Computed values

compound & symmetry & case & method & cell volume per atom [Å³/atom] \\
\hline
AuLiH₂ & R3̄m & +3% strain applied along the [0001] axis & WC & 10 \\
ZnCuAgSiSe₄ & I4̄ & - & PET-MAD-S 1.6 (machine-learned potential) & 23 \\